Calculated properties

Crystal	Space group	Case	Method	Remark	Result
Ge7C	Cm	Al substituting for Ge (site 6 of 7), 14.3% Al	PBEsol	doubtful	DOS within ~0.4 eV of EF 0.137 states/eV per atom
orthorhombic Ge3PdPt5	Amm2	(010) surface, slab thickness = 11.6 Å	PBEsol	-	WF 5.08 eV
ordered Mg0.75Cd0.25	-	slab cut parallel to the (10-11) plane, thickness of about 7 Å, with substitution of the outermost Cd by Hg	PBEsol	doubtful: the k-mesh, or the interpolation on it, may be too coarse	DOS within ~0.2 eV of EF 0.409 states/eV per atom
tetragonal Pb3SSeTe	I4mm	(100) surface, slab thickness = 6.5 Å	HSE06	-	ionisation energy 4.78 eV